PBE0 gives La on Hf's site next to Mg on Hf's site in monoclinic HfO2 (P21/c) (remark: the host may rearrange around La_Hf–Mg_Hf(+2); the host may rearrange around La_Hf(+1); the host may rearrange around Mg_Hf(+1)) a binding energy Eb (positive = bound) for La(Hf)⁺¹ + Mg(Hf)⁺¹ → (La(Hf)-Mg(Hf))⁺² of 0.48 eV.